Computed values

Task: estimate the LDA on r²SCAN+rVV10 geometries result for a free-standing (100) film of 6 cation layers cut from polar orthorhombic (Pca21) Hf0.5Zr0.5O2 (polar axis c, Hf and Zr in alternate planes, with 1 HCl taken up on each face per 26 Å² cell) (remark: not checked against measurements).
Answer: γ_surf (mean of both faces, relative to the crystal and free HCl at 0 K) 0.50 J/m^2, total energy referenced to the bulk monoclinic (P21/c) crystal and isolated HCl molecules at T = 0 K 175.7 meV per cation, E_rel of the parent crystal (reference: bulk monoclinic P21/c) 43.3 meV per cation and ΔE per adsorbed HCl with respect to the clean film (negative when adsorption is favored) -2.106 eV

Q: What does HSE06 on r²SCAN+rVV10 geometries give for an unsupported (100) nanosheet comprising 7 cationic layers of t-HfO2 (P42/nmc) (orientation given in the axes of a 3.6 × 3.6 × 5.2 Å cell, both faces clean) (remark: not checked against measurements)?
A: The γ_surf (mean of both faces) is 1.44 J/m^2, the ΔE_tot w.r.t. the bulk P21/c phase is 625.9 meV per cation, the E_rel of the parent crystal (reference: bulk monoclinic P21/c) is 154.7 meV per cation and the absolute difference in E_vac between the top and bottom surfaces is 0.00 eV.

Task: estimate the LDA on r²SCAN+rVV10 geometries result for an unsupported (100) nanosheet comprising 16 cationic layers of t-ZrO2 (P42/nmc) (orientation given in the axes of a 3.6 × 3.6 × 5.2 Å cell, both faces clean) (remark: not checked against measurements).
Answer: γ_surf (mean of both faces) 1.53 J/m^2, ΔE_tot w.r.t. the bulk P21/c phase 278.5 meV per cation, E_rel of the parent crystal (reference: bulk monoclinic P21/c) 54.7 meV per cation and absolute difference in E_vac between the top and bottom surfaces 0.00 eV

Q: What does one-shot HSE06 on r²SCAN+rVV10 orbitals and geometries give for a substrate-free TiO2 film (tetragonal rutile, P42/mnm) with (100) orientation and 6 layers of cations ((2×2) cell, 5 H2O(ads)/54 Å² on each side) (remark: the same calculation in r2SCAN+rVV10 missed its lab check)?
A: The γ_surf (mean of both faces, relative to the crystal and free H2O at 0 K) is -0.34 J/m^2 and the ΔE per adsorbed H2O with respect to the clean film (negative when adsorption is favored) is -0.739 eV.